First-principles data

- KSb (space group P21/c): r²SCAN compression modulus 16 GPa
- PbSi3Te4 (space group Pm-3m): r2SCAN+rVV10 compression modulus 52 GPa
- SnGaAu (space group P4/nmm): r²SCAN compression modulus 79 GPa
- AuSr8N4 (space group R-3m): r2SCAN+rVV10 compression modulus 35 GPa
- monoclinic CuF2: r2SCAN+U compression modulus 92 GPa
- GdHfB4 (space group P6/mmm): r²SCAN compression modulus 202 GPa
- Sn2Ba3P4 (space group P21/c): r2SCAN+rVV10 compression modulus 43 GPa
- BaCaMgP2 (space group Cmc21): r²SCAN compression modulus 47 GPa